CoMgNa2F6 (#146) by HSE06 → calculated E_g 5.2 eV